- antiperovskite Co3MgC, point defect Pb_Mg, substituted fraction x = 1/8: PBEsol+DMFT highest long-lived on-site d-electron moment in the paramagnetic (PM) phase 0.377 Bohr magnetons, largest instantaneous d-shell magnetic moment 1.442 Bohr magnetons
- Zr3NbC2N2 (space group P-6m2), neutral Zr vacancy (next to 3 C and 3 N), 32-atom cell: DFT-r2SCAN mean radial displacement of the defect's first coordination shell (positive outward) 0.083 angstrom, maximum host-atom displacement 0.111 angstrom